Task: estimate the ωB97M-V/SMD//B3LYP-D4 result for the reaction of the F⁻ anion with Ti(OH)$_{2}$F–OTi(OH)$_{3}$ (model compound for TiO$_{2}$) that cleaves the Ti–O linkage in water (3 further explicit waters, etchant at 1 mol/L, a path on which the metal first binds the new group) (remark: this method missed its lab check; the metal has fewer neighbors than in many solids, so may react far more easily than its film; the metal may hold too few waters; ωB97M-V's barriers on metals are below measured ones; forms with a further bridge, which can be much lower, were left out).
Answer: Gibbs energy barrier at 25 °C (largest rise from the reactants or any minimum reached first) 46.2 kJ/mol and log10 of the Eyring rate per bond in s⁻¹ (25 °C, 1 mol/L of etchant) 4.7

Task: estimate the rev-vdW-DF2//r²SCAN+rVV10 result for the etch step *HfF4 + *O + HF(g) + HF(g) → *HfF4-F + *O-H + HF(g) (HF splitting its H-F bond over HfF4 and O, with a second HF as the proton's relay) on a-HfO$_{2}$ with 6.7 F/nm² (at a site where one Hf atom starts bonded to O at 1.96, O at 2.03, O at 2.03, F at 2.16, F at 2.18, F at 2.25, F at 2.43 Å, 1.19 nm² cell) (remark: not checked against measurements; one patch of a glass that a learned potential made; one site of one small amorphous model; other bonds change too; the product isn't quite the equation's; the surface is metastable, as it has a lower form).
Answer: reaction energy (from the separated reactants to the separated products) -1.08 eV, reaction energy (from the separated reactants to the adsorbed products, before desorption) -1.48 eV and desorption energy of the gaseous product 0.40 eV

Q: What does HSE06 on r²SCAN geometries give for an In atom (neighbours O at 2.05, 2.14, 2.15, 2.15 and 2.31 Å; nearest metal Zn at 2.97 Å; 2.11 Å from the defect) with the most spin in its sphere at an O vacancy holding one H (charge 0; as H on metal; the missing O was bonded to 3 In; nearest metals In at 2.1 Å, In at 2.1 Å, In at 2.2 Å, Zn at 2.9 Å and Ga at 3.5 Å) in amorphous InGaZnO$_{4}$ quenched at 3 K/ps (remark: a learned potential made the glass; it may ionize in a larger cell; this form is never the stable one in HSE06)?
A: The net s spin on the atom (in its PAW sphere) is 0.044 electrons, the net p spin on the atom (in its PAW sphere) is 0.036 electrons and the net d spin on the atom (in its PAW sphere) is 0.012 electrons.

Q: What does CCSD(T)//ωB97X-D3(BJ) give for the gas-phase dissociation SeH(OMe) → Se(OMe) + H (remark: not checked against measurements)?
A: The bond dissociation energy at 0 K is 2.97 eV.

Q: What does DFT-PBEsol give for the band of the scissor of CH2 bonded to C and Si (one mode per cell) at the reacting site after the step O-H* + Si(nPr)Cl3 → O-Si(nPr)Cl2* + HCl on amorphous SiO2 with 4.1 OH per nm² (1.5 nm² cell) (remark: such values missed their lab check in r2SCAN+rVV10; one small patch, and a learned potential made the glass; the product may have lower forms)?
A: The harmonic wavenumber is 1359 cm-1.

Q: What does r²SCAN+rVV10 give for the reaction AlMe2(OiPr) → AlMe(OiPr)* + Me* (AlMe2(OiPr) = isopropoxodimethylaluminium) at a full inhibitor layer of acetic acid (bound by AcOH → C2H3O2* + ½ H2; 7.6 per nm²), less one molecule per cell, on bare ruthenium(0001) (1.57 nm² cell) (remark: not checked against measurements; from a constrained structure, not a true saddle)?
A: The transition-state energy (relative to the separated reactants) is -0.40 eV and the activation barrier (from the adsorbed state) is 0.77 eV.

Task: estimate the r²SCAN+rVV10 result for thiophene adsorbed on diamond(100)-(2×1), with one H on each dimer atom (coverage 0.99 per nm², intact).
Answer: net Bader charge on the adsorbate 0.01 e and vacuum level shift on adsorption -0.02 eV

Q: What does DLPNO-CCSD(T)/CBS//B3LYP-D4 plus ωB97M-V/SMD solvation give for HCl attack in aqueous solution that breaks the Si–Si bond of the silicon model compound SiH$_{3}$-SiH$_{3}$ (3 further explicit waters, etchant at 1 mol/L, its parts already together, direct path with no adduct) (remark: this method missed its lab check)?
A: The Gibbs energy of the reactant complex relative to the separated reactants (25 °C) is 30.5 kJ/mol and the Gibbs energy of the transition state relative to the separated reactants (Si-Cl forms, Si-Si breaks and H transfer, 25 °C) is 137.7 kJ/mol.

Q: What does HSE06 on r²SCAN geometries give for cleavage on the (110) plane of BaF2 [Fm-3m] (fluorite-type structure, cut between atomic planes 2.19 Å apart, with Ba and F outermost on both sides) (remark: not checked against measurements)?
A: The relaxed work of separation (both faces together, in the 1×1 cell) is 0.882 J/m².

Q: What does DFT-HSE06 give for an O-vacancy defect near the Al$_{2}$O$_{3}$–4H-SiC(0001) interface (5.3 Å into the amorphous Al2O3 from interface 2, the C face, (000-1), of 4H-SiC against Al2O3, at a site bonded to 3 Al, Fermi level at the VBM of 4H-SiC, against O2 molecules) (remark: one site in one model; not checked against measurements)?
A: The formation energy (charge +1) is 4.75 eV.

Q: What does PBEsol + Boltzmann transport with a constant mean free path give for Rh$_{3}$LuB$_{2}$ [P6/mmm] (r2SCAN structure) (remark: the same calculation in r2SCAN missed its lab check; may not be converged; so anisotropic that a polycrystal's value can lie far from the mean)?
A: The ordinary weak-field Hall coefficient at 295 K (negative if electron-like) (field along a) is 1.73 ×10⁻¹⁰ m³/C, the ordinary weak-field Hall coefficient at 295 K (negative if electron-like) (field along c) is 0.510 ×10⁻¹⁰ m³/C and the ordinary weak-field Hall coefficient at 295 K (negative if electron-like) (averaged over directions) is 1.32 ×10⁻¹⁰ m³/C.

Q: What does ωB97X-D3(BJ) give for gaseous OF2⁻ (doublet, much stretched, anion of: oxygen difluoride)?
A: The Hirshfeld charge on the O atom is -0.23 e, the least positive Hirshfeld charge on one F atom is -0.58 e, the most positive Hirshfeld charge on one F atom is -0.19 e, the Hirshfeld spin population on the O atom is 0.60, the lowest Hirshfeld spin population on one F atom is 0.04 and the highest Hirshfeld spin population on one F atom is 0.36.

Task: estimate the HSE06 on r²SCAN geometries result for As-doped Si$_{3}$Ge (P-4m2, 3.12% of Ge sites substituted, 3.8×10²⁰ cm⁻³) (ordered alloy, periodic array of neutral dopants, at the undoped r2SCAN lattice, no spin-orbit coupling) (remark: this method missed its lab check; the sampled k-points may miss some valleys).
Answer: optical effective mass (undoped host with as many electrons in jellium) 0.419 m_e and unscreened plasma energy (undoped host with as many electrons in jellium) 1.11 eV

Task: estimate the B3LYP-D4/C-PCM result for the third intermediate in the aqueous cleavage of the Sn-O bond of Sn(OH)3-OSn(OH)3 (a cluster model of SnO2) by NH2OH (by its O) (3 further explicit waters, etchant at 1 mol/L, a path on which the metal first binds the new group; at this point: with the bond whole and a new group other than water on the metal).
Answer: Sn-O distance (bond to the leaving group) 2.676 Å

Task: estimate the transition-state theory with Eckart tunneling on PW6B95-D3(BJ)//ωB97X-D3(BJ) result for the gas-phase oxidative addition Co(CO)2(NO) + CH3CH2I → Co(C2H5)I(CO)2(NO) (remark: the same calculation in ωB97M-V missed its lab check on rates; spin-contaminated; may be far slower at low pressure; backside and radical paths weren't searched).
Answer: log10 of the rate constant in cm³ molecule⁻¹ s⁻¹ (100 °C, high-pressure limit) -23.3, log10 of the rate constant in cm³ molecule⁻¹ s⁻¹ (200 °C, high-pressure limit) -21.6, log10 of the rate constant in cm³ molecule⁻¹ s⁻¹ (300 °C, high-pressure limit) -20.5 and log10 of the rate constant in cm³ molecule⁻¹ s⁻¹ (400 °C, high-pressure limit) -19.6

Task: estimate the r²SCAN+rVV10 result for a free-standing ($\bar{1}$01) slab of monoclinic (P21/c) ZrO$_{2}$ with 8 cation layers (at -1.5% biaxial strain, bare) (remark: not checked against measurements).
Answer: surface energy (mean of both faces, relative to the equally strained crystal) 1.68 J/m2, energy relative to the bulk monoclinic (P21/c) phase without strain 467.8 meV per cation, energy of the equally strained crystal that it was cut from relative to the bulk monoclinic (P21/c) phase without strain 16.8 meV per cation and magnitude of the difference between its faces' vacuum levels 0.00 eV

Task: estimate the rev-vdW-DF2 result for cyclo[C(CCH)CHCHCHCHCH] adsorbed on Mo(110) precovered with 10.7 O per nm² (1.12 nm² cell) (remark: the layer rearranges into a higher form than its reference, and a lower one may exist; the layer has a lower arrangement that the search missed).
Answer: shortest bond from adsorbate C to surface Mo 2.11 Å and longest C-C bond length within the adsorbate 1.47 Å

Q: What does scalar-relativistic r²SCAN give for an isolated pair of neutral Sc and Lu atoms (lowest electronic state found, positive if the Lu end is positive)?
A: The dipole moment (2.2 Å apart) is 0.14 D and the dipole moment (2.4 Å apart) is -0.22 D.

Task: estimate the scalar-relativistic r²SCAN result for an isolated Xe⁰–Bi⁰ atom pair (lowest electronic state found).
Answer: energy of the next electron configuration found above the lowest (3 Å apart) 0.55 eV

Q: What does DD-r²SCAN give for the V$_{\mathrm{In}}$-V$_{\mathrm{As}}$ complex in CuAu-type In$_{0.5}$Ga$_{0.5}$As (an ordered alloy, in its lowest form at each charge) (remark: not checked against measurements)?
A: The relaxation volume (charge 0) is -6.4 Å³, the slope of the formation energy with tensile biaxial strain in the (001) plane (charge 0) is 42 meV/%, the slope of the formation energy with tensile strain under uniaxial stress along [100] of the tetragonal cell (charge 0, minimum over orientations) is -21 meV/% and the slope of the formation energy with tensile strain under uniaxial stress along [100] of the tetragonal cell (charge 0, maximum over orientations) is 62 meV/%.

Task: estimate the harmonic transition-state theory on rev-vdW-DF2 result for the step in which adsorbed TaBr$_{5}$ and adsorbed SiI$_{3}$ react to give adsorbed TaBr$_{4}$ and adsorbed SiBrI$_{3}$ on Si-terminated TaSi$_{2}$(10$\bar{1}$2) (remark: this method missed its lab check on barriers; the barrier may be far too high, as the path may not begin at the reactant's lowest pose; only an estimate, as no saddle converged).
Answer: log10 of the forward rate constant in s⁻¹ (200 °C, per site at unit coverages) 0.9, log10 of the forward rate constant in s⁻¹ (300 °C, per site at unit coverages) 3.0, log10 of the forward rate constant in s⁻¹ (400 °C, per site at unit coverages) 4.5 and log10 of the backward rate constant in s⁻¹ (300 °C, per site at unit coverages) 8.4

Q: What does r²SCAN+rVV10 give for the etch step *NH + HBr(g) → Br (on 1 Ti) + *NH-H (HBr splitting its H-Br bond; once the site has reacted with 1 HBr) on clean TiN(100) (1.16 nm² cell)?
A: The zero-point correction to the activation barrier (from the adsorbed state) is -0.02 eV, the zero-point correction to the transition-state energy (relative to the separated reactants) is 0.00 eV, the zero-point correction to the adsorption energy before reaction is 0.02 eV and the zero-point correction to the reaction energy (from the separated reactants to the product) is 0.14 eV.

Task: estimate the r²SCAN-D4//ωB97X-D3(BJ) result for the gas-phase electron-impact dissociative ionization MoF(NH$_{2}$) + e⁻ → NH$_{2}$⁺ + MoF + 2e⁻ (remark: not checked against measurements).
Answer: thermochemical threshold energy at 0 K 14.45 eV

Task: estimate the LAK on r²SCAN geometries result for a Ga atom (bonded to 4 O at 1.81 to 1.88 Å) in amorphous In-Ga mixed oxide with a molar In-to-Ga ratio of 1:1 (defect-free, quenched sample 2) (remark: such values missed their lab check; a learned potential made the glass).
Answer: quadrupole coupling C_Q of ⁷¹Ga 14.9 MHz

Q: What does CCSD(T)//ωB97X-D3(BJ) give for the gas-phase ion-pair formation e⁻ + GaMe(SH) → Ga(SH)⁺ + CH3⁻ + e⁻ (remark: not checked against measurements)?
A: The thermochemical threshold energy at 0 K is 10.00 eV.

Task: estimate the r²SCAN+rVV10 result for a shorted FeCAP made of (111)-oriented Pca21 HfO$_{2}$ and Ru(0001) electrodes (4 cation planes thick, hcp Ru strained to fit the film, abrupt single-domain model, polarization counted from cubic fluorite, at the interface that the polarization points toward) (remark: not checked against measurements).
Answer: distance from the film's outermost cations to the electrode's first plane 2.79 Å, buckling of the electrode's first plane 0.16 Å, Bader charge of the nearer half of the electrode -0.83 e/nm², mean Bader charge of the film's outermost O -1.27 e and greatest height of the film's O beyond its outermost cations 0.78 Å

Task: estimate the r²SCAN + SOC + Boltzmann transport with a constant relaxation time result for purple plague (Al$_{2}$Au) (r2SCAN structure) (remark: the same calculation in r2SCAN missed its lab check on Hall coefficients for a constant mean free path).
Answer: ordinary weak-field Hall coefficient at 295 K (negative if electron-like) 1.70 ×10⁻¹⁰ m³/C

Q: What does DFT-r2SCAN give for the O-site F dopant in amorphous InGaZnO (In/Ga/Zn = 1/1/4) (at an O site originally bonded to Ga at 1.85 Å, Ga at 1.85 Å, Zn at 1.92 Å, Fermi level at the conduction band minimum, against ½F2 and ½O2) (remark: a learned potential made the glass; not checked against measurements; one site in one model)?
A: The formation energy (charge +1) is -0.57 eV.

Q: What does transition-state theory on r²SCAN+rVV10 give for the reaction [C6H13S]* + HfCp(NMe2)3 → NMe2* + [C6H13S]Hf(C5H5)(NMe2)2 (HfCp(NMe2)3 = (cyclopentadienyl)tris(dimethylamido)hafnium) at a full inhibitor layer of hexanethiol (bound by HexSH → C6H13S* + ½ H2; 6.1 per nm²) on bare copper(111) (1.48 nm² cell, gas at 10 Pa) (remark: not checked against measurements; a structure isn't fully relaxed; a surface atom is drawn up, over an unknown barrier; from a constrained structure, not a true saddle; with estimated vibrations)?
A: The Arrhenius activation energy of the reaction from the adsorbed state (250 °C) is 3.86 eV, the log10 of the prefactor of the reaction from the adsorbed state in s⁻¹ (250 °C) is 12.7, the log10 of the rate constant of the reaction from the adsorbed state in s⁻¹ (250 °C) is -24.4 and the log10 of the reaction probability per collision (250 °C) is -39.7.

Task: estimate the transition-state theory on ωB97M-V//r²SCAN+rVV10 result for the reaction Si-H* + HfCl4 → Si-HfCl3* + HCl (ligand exchange on a hydrogen-ended surface) on 4H-SiC(0001), with one H on each top Si atom (0.98 nm² cell) (remark: not checked against measurements; on the hexagonally stacked one of this polytype's two terraces).
Answer: log10 of the rate constant of crossing the barrier in s⁻¹ (from the adsorbed state, 300 °C) -12.8 and log10 of the rate constant of crossing the barrier in s⁻¹ (from the adsorbed state, 400 °C) -9.0

Task: estimate the DFT-r2SCAN result for AlNi [Pm$\bar{3}$m] (in tension along [100], other stresses relaxed) (remark: past the first instability in r2SCAN).
Answer: volume change (at 40% tensile strain) 11.8 %, volume change (at 42.5% tensile strain) 13.4 %, volume change (at 45% tensile strain) 15.1 %, volume change (at 47.5% tensile strain) 16.7 %, volume change (at 50% tensile strain) 18.4 % and volume change (at 52.5% tensile strain) 20.1 %

Q: What does ωB97M-V//ωB97X-D3(BJ) give for the association complex formed by IrF$_{6}$ and Al(C$_{2}$H$_{5}$)$_{3}$ in the gas phase before they exchange ligands to yield Ir(C$_{2}$H$_{5}$)F$_{5}$ and Al(C$_{2}$H$_{5}$)$_{2}$F (quartet) (remark: not checked against measurements; strong spin-orbit coupling is left out)?
A: The enthalpy at 298 K relative to the separated reactants is -297.6 kJ/mol.